HSE06 hybrid DFT run on NiPt3O8 in P-3m1 finished: calculated VBM–CBM gap = 2.02 eV
rVV10 run on PtZrMoSe6 in P3m1 finished: average volume per atom = 23.2 Å³ per atom
PET-MAD-S 1.6 (machine-learned potential) run on tetragonal In9SnBi2 in P4/mmm, tetragonal, -0.5% isotropic strain within the (001) plane finished: average volume per atom = 27.3 Å³ per atom
HSE06 hybrid DFT run on monoclinic Zn2SnPbAs2Sb2 in C2, monoclinic finished: calculated VBM–CBM gap = 0.00 eV
mTASK run on monoclinic Fe2Pt3Pd7 in C2/m, monoclinic, under +3.6% shear between [010] and [100] finished: electronic DOS in a window of about ±0.4 eV centered on the Fermi energy = 0.720 states/eV per atom, spin polarization near the Fermi level = -28.44 %, largest atomic spin magnetic moment = 3.716 μB
r2SCAN meta-GGA run on tetragonal Ru2CoNiAl4 in I-4m2, tetragonal finished: formation energy from the elements = -0.70 eV per atom
HSE06 hybrid DFT run on cubic Rb2SiH6 in Fm-3m, cubic, -2% isotropic strain within the (111) plane finished: calculated VBM–CBM gap = 3.20 eV
HSE06+D3(BJ) run on Zr3SSe3Te2 in P3m1 finished: electronic DOS in a window of about ±0.2 eV centered on the Fermi energy = 0.101 states/eV per atom
r2SCAN meta-GGA run on monoclinic InGaBi2 in C2/m, monoclinic finished: electronic DOS in a window of about ±0.2 eV centered on the Fermi energy = 0.330 states/eV per atom
PET-OMat-S (machine-learned potential) run on tetragonal Pt2CoAl2 in I4/mmm, tetragonal finished: average volume per atom = 14.5 Å³ per atom
PET-OMat-S (machine-learned potential) run on tetragonal MoNi2Zn in P4/mmm, tetragonal finished: bulk elastic modulus = 186 GPa
r2SCAN meta-GGA run on tetragonal V4W3 in I4/mmm, tetragonal, under +3.6% shear between [110] and [001] finished: electronic DOS in a window of about ±0.2 eV centered on the Fermi energy = 0.959 states/eV per atom, energy relative to the unstrained structure = 0.593 meV atom⁻¹, stress in shear = 1.070 GPa
PBEsol+D3 run on orthorhombic Cs3AuGe4 in Pmmn, orthorhombic, +1.2% isotropic strain within the (001) plane finished: calculated direct band gap = 0.997 eV
PET-OMAD-S (machine-learned potential) run on tetragonal Ir8Li3CuGe4 in I4/mmm, tetragonal (remark: without LO-TO splitting) finished: highest phonon wavenumber at q = 0 (without LO–TO splitting) = 484 cm-1
PET-MAD-S 1.6 (machine-learned potential) run on cubic Sc2Ru6C in Fm-3m, cubic (remark: without LO-TO splitting) finished: highest phonon wavenumber at q = 0 (without LO–TO splitting) = 573 cm-1
HSE06 hybrid DFT run on Ca6As3P in Cm, on the lattice of Sr6As3P finished: calculated VBM–CBM gap = 1.34 eV
DFT (PBEsol) run on monoclinic NiAgRu3 in Cm, monoclinic finished: average volume per atom = 13.5 Å³ per atom
MACE-MPA-0 (machine-learned potential) run on tetragonal Rh6FeCuGa8 in I4/mmm, tetragonal finished: average volume per atom = 13.7 Å³ per atom
TM run on monoclinic NaGaAs in C2/m, monoclinic finished: electronic DOS in a window of about ±0.2 eV centered on the Fermi energy = 0.068 states/eV per atom
HSE06 hybrid DFT run on Ir4Rh4Zn4Al3Ga in P-42m finished: average volume per atom = 13.4 Å³ per atom
vdW-DF-C09 run on cubic Ca8Co in Fm-3m, cubic, -1.5% strain applied along the [110] axis (remark: doubtful) finished: electronic DOS in a window of about ±0.2 eV centered on the Fermi energy = 0.682 states/eV per atom
OFR2 run on trigonal Hg3ZnS2Te2 in P3m1, trigonal, -2.4% isotropic strain within the (0001) plane finished: average volume per atom = 27.6 Å³ per atom
MACE-MPA-0 (machine-learned potential) run on BaSr2Zn3O6 in C2 finished: G_H = 29.13 GPa, Hill-averaged Young's modulus = 78.16 GPa, polycrystalline Poisson's ratio ν (Hill average) = 0.342, longitudinal sound velocity v_l (polycrystalline) = 4.879 km s⁻¹, v_t (polycrystal) = 2.392 km s⁻¹, Debye characteristic temperature from elastic data = 314.6 K
DFT (PBEsol) run on trigonal CaTiN2O8 in P-3, trigonal finished: lowest optical phonon frequency at Γ (imaginary shown as negative) = 67.37 cm-1, average high-frequency dielectric constant = 4.769, zero-frequency electronic refractive index (directional average) = 2.184, birefringence (n_e − n_o) = -0.072
HSE06 hybrid DFT run on orthorhombic CuCoSnSe4 in Imma, orthorhombic, in the unit cell of CuCoSnS4 finished: calculated VBM–CBM gap = 0.67 eV
DFT (PBEsol) run on trigonal SrFeCr2O8 in P-3m1, trigonal, -2% strain applied along the [11-20] axis finished: average volume per atom = 13.9 Å³ per atom
r2SCAN+D3(BJ)-ATM run on rhombohedral Ti3Te4 in R-3, rhombohedral finished: average volume per atom = 28.0 Å³ per atom
SevenNet-0 (machine-learned potential) run on FeCuNi5 in Imm2 finished: lowest optical phonon frequency at Γ (imaginary shown as negative) = 68.72 cm-1
r2SCAN meta-GGA run on tetragonal BaAuZn2Si in I4mm, tetragonal finished: C33 = 99.01 GPa, C44 = 43.93 GPa, polycrystalline Poisson's ratio ν (Hill average) = 0.290, longitudinal sound velocity v_l (polycrystalline) = 3.879 km s⁻¹, v_t (polycrystal) = 2.110 km s⁻¹, Debye characteristic temperature from elastic data = 252.5 K
GLLB-SC run on orthorhombic Cu2ZnSiSe4, +1% isotropic strain within the (010) plane finished: calculated VBM–CBM gap = 1.53 eV; vs measured: unstrained Cu2ZnSiSe4 (wurtz-stannite, Pmn21): band gap = 2.15 eV (indirect, E perpendicular to c, extrapolated to 0 K)
rev-vdW-DF2 run on In3Ag2Co2Sb3 in P3m1, -3.6% uniaxial strain along [1-100] (remark: doubtful) finished: energy relative to the unstrained structure = 4.471 meV atom⁻¹
TM run on triclinic C10H8N2S in P-1, triclinic, at 3 GPa finished: m_h* (harmonic average over directions) = 2.746 m0